DFT results

Task: estimate the GLLB-SC result for a two-dimensional (2D) nanosheet of monoclinic HfS2Br2 (C2/m, No. 12) (1 layer).
Answer: calculated band gap 3.0 eV

Q: What does HSE06 give for a thin (100)-oriented layer of SrAu2Al2 (about 9 Å thick (on the ordered crystal's own axes), with Ga for the outermost Al)?
A: The calculated band gap is 0.0 eV.

Task: estimate the HSE06 result for Rh substituting for Pt in Sr2PtH4 (I4/mmm) (1 in 5).
Answer: calculated gap between filled and empty levels 0.742 eV, net spin moment of the cell 0.999 μB and largest spin moment on one atom 0.934 μB

Task: estimate the MS1 result for rhombohedral TiTa3Nb2Ge3 (R3, No. 146).
Answer: volume 18 Å³ per atom

Q: What does r2SCAN give for neutral As on the P site in orthorhombic Nb3As2P (Imm2, No. 44) (36-atom cell, from the pure elements)?
A: The defect formation energy is 0.6 eV.

Q: What does r2SCAN give for orthorhombic TiNb2Ru6Al3(001) (Immm, No. 71) (12.9 Å film)?
A: The calculated band gap is 0.0 eV.

Task: estimate the PBEsol result for tetragonal NbNi2Si2(100) (I4/mmm, No. 139) (7.2 Å film).
Answer: density of states within about 0.2 eV of the Fermi level 0.807 states/eV per atom

Task: estimate the HSE06 result for BaBePH (P3m1).
Answer: calculated widest gap near the Fermi level 2.096 eV and calculated gap between filled and empty levels 2.096 eV